Simulation summary

When Lu2Cu2S5 (space group P42/m) is calculated with r2SCAN meta-GGA, the density of states within about 0.4 eV of the Fermi level is 0.292 states/eV per atom. We ran HSE06 hybrid DFT on cubic V3GaC (space group Pm-3m, no. 221) (cell parameters taken from Ti3GaC) and found that its elastic constant C44 is 98.18 GPa, its largest spin moment on one atom is 1.567 μB, its Poisson's ratio (Hill average) is 0.169, its longitudinal speed of sound in a polycrystal is 7.007 km/s, its transverse speed of sound in a polycrystal is 4.422 km/s and its elastic Debye temperature is 600.0 K. We ran DFT (PBEsol) on FeIr3 (space group Pm-3m) (+1.6% uniaxial strain along [001], other dimensions held) and found that its magnetic moment is 0.00 μB/atom. We ran DFT (PBEsol) on tetragonal Fe5Te4 (space group I4/m, no. 87) and found that its magnetic moment is 1.26 μB/atom.